[PET-MAD, by classical dynamics] CsBa11Th4Au24Zn8 (No. 191), temperature: 1200: mean CLTE, 300 K to 1200 K (MD, universal potential) = 17.2 ×10⁻⁶ K⁻¹
[PET-MAD, by classical dynamics] Re23OsAl24Si24 (Amm2), temperature: 1200: mean CLTE, 300 K to 1200 K (MD, universal potential) = 8.7 ×10⁻⁶ K⁻¹